Computed values

PBEsol run on Ti6BGa2 (P-62m) finished: volume = 14.9 Å³ per atom